{"formula": "gamma-copper monoiodide(110) slab", "sg": "F-43m", "case": "d_slab = 6.3 Å", "xc": "DFT (r2SCAN)", "mean distance to the nearest neighbour [Å]": 2.554, "distance between the film's outermost nuclei [Å]": 4.670, "shortest distance between two atoms [Å]": 2.543}
{"formula": "intermetallic BaGa(11-20) slab", "sg": "P6_3/mmc", "case": "d_slab = 14.0 Å", "xc": "DFT (r2SCAN)", "mean distance to the nearest neighbour [Å]": 2.995, "distance between the film's outermost nuclei [Å]": 11.47, "shortest distance between two atoms [Å]": 2.559}
{"formula": "NpAsTe(100) slab", "sg": "P4/nmm", "case": "d_slab = 6.1 Å", "xc": "DFT (PBEsol)", "mean distance to the nearest neighbour [Å]": 2.925, "distance between the film's outermost nuclei [Å]": 4.211, "shortest distance between two atoms [Å]": 2.765}
{"formula": "ZrTi2SiO8(010) slab", "sg": "Cmmm", "case": "d_slab = 9.7 Å", "xc": "hybrid DFT (HSE06)", "mean distance to the nearest neighbour [Å]": 1.826, "distance between the film's outermost nuclei [Å]": 8.886, "shortest distance between two atoms [Å]": 1.692}